Computed values

CsRb2GaOS2 (space group P21/c)
functional: DD-r²SCANH with spin-orbit coupling
excess of the least direct gap over the band gap by DD-r2SCANH: 0.05 eV

calcium tin telluride (CaSnTe2) (space group P4/nmm)
functional: DD-r²SCANH with spin-orbit coupling
excess of the least direct gap over the band gap by DD-r2SCANH: 0.02 eV